| crystal | symmetry | system | functional | remark | combined contribution of all copper atoms to the net spin magnetisation [electrons] | combined contribution of all silicon atoms to the net spin magnetisation [electrons] | combined contribution of all zinc atoms to the net spin magnetisation [electrons] |
|---|---|---|---|---|---|---|---|
| diamond cubic Si | Fd-3m | Zn on Si's site next to interstitial Cu, charge +1, spin 1, about C3v symmetry | r2SCAN on HSE06 geometries | the ground state is unsure; probably depends on the cell's size | 0.09 | 1.76 | 0.15 |